First-principles data

When Li3SbTe4 (Pm-3m) is calculated with revPBE (remark: doubtful), the density of electronic states g(E) within roughly 0.2 eV on either side of the Fermi level is 0.581 states/eV per atom.
We ran LDA on Ca₂P (R3̄m) ((0001) in-plane biaxial strain of -1.5%) and found that its density of electronic states g(E) within roughly 0.2 eV on either side of the Fermi level is 0.591 states/eV per atom, its average vF is 3.000 10⁵ m/s, its strain energy per atom is 2.988 meV/atom and its direction-averaged in-plane stress σip (positive for tension) is -1.164 GPa.